Calculated properties

crystal  case  theory  remark  result
amorphous InGaZnO4 of low density (5.53 g/cm³)  O atom (bonded to 1 In, 1 Ga and 2 Zn at 1.85 to 2.18 Å), defect-free, quenched sample 8  r²SCAN  such values missed their lab check; a learned potential made the glass  ¹⁷O quadrupolar coupling constant C_Q 2.17 MHz; asymmetry parameter of the nuclear quadrupole interaction 0.56
amorphous In-Ga-Zn oxide (In:Ga:Zn = 1:3:6)  O atom (bonded to 1 Ga and 3 Zn; 3.28 Å from the defect) at interstitial H (charge -1; as a hydroxyl; nearest metals Ga at 2.3 Å, Zn at 2.4 Å, Zn at 2.7 Å, Zn at 2.8 Å and In at 3.0 Å)  HSE06 on r²SCAN geometries  such values missed their lab check; a learned potential made the glass; metals trap two of the electrons, and in HSE06 such forms are almost never as stable as charge +1  ¹⁷O quadrupolar coupling constant C_Q -1.47 MHz
In-Ga-Zn oxide (amorphous, 3:1:2 metal atomic ratio)  O atom (bonded to 3 In and 1 Zn; 2.75 Å from the defect) at interstitial H (charge +1; as a hydroxyl; nearest metals Zn at 2.5 Å, Ga at 2.5 Å, In at 2.6 Å, In at 2.8 Å and In at 2.9 Å)  r²SCAN  such values missed their lab check; a learned potential made the glass  ¹⁷O quadrupolar coupling constant C_Q 3.57 MHz; asymmetry parameter of the nuclear quadrupole interaction 0.30
amorphous In-Zn oxide (In:Zn = 1:3)  O atom (bonded to 4 Zn; 3.49 Å from the defect) at an O vacancy holding one H (charge +1; as H on metal; the missing O was bonded to 4 Zn; nearest metals Zn at 1.7 Å, Zn at 2.0 Å, Zn at 2.4 Å, Zn at 2.6 Å and Zn at 3.4 Å)  HSE06 on r²SCAN geometries  such values missed their lab check; a learned potential made the glass; includes a lasting rearrangement of the glass; the sign means little, as η is near 1  ¹⁷O quadrupolar coupling constant C_Q -2.81 MHz